At the DFT (PBEsol) level, polar orthorhombic (Pca21) ZrO2 with Al on 3.12% of the cation sites and V on 3.12% of the cation sites (stress-free, one quasi-random Zr30AlVO64 cell) (remark: not checked against measurements) shows an a-axis lattice constant of 5.269 Å, a b of 5.032 Å and a c of 5.058 Å.
At the r2SCAN meta-GGA level, polar orthorhombic (Pca21) Hf0.5Zr0.5O2 with Zn on 3.12% of the cation sites and W on 3.12% of the cation sites (stress-free, one quasi-random Hf15Zr15ZnWO64 cell) (remark: not checked against measurements) shows an a-axis lattice constant of 5.266 Å, a b of 5.043 Å and a c of 5.075 Å.
According to DFT (PBEsol), vacancy-compensated Al-doped rocksalt ZnO (Al on 4.17% and vacancies on 2.08% of all cation sites) (stress-free, one quasi-random Zn45Al2O48 cell) has an a-axis lattice constant of 4.253 Å.
According to DFT-LDA, halite-structured AlN with a cation-site Ca occupancy of 12.5% and compensating nitrogen vacancies making up 4.17% of the N sublattice (stress-free, one quasi-random Al42Ca6N46 cell) (remark: not checked against measurements) has an a-axis lattice constant of 4.136 Å.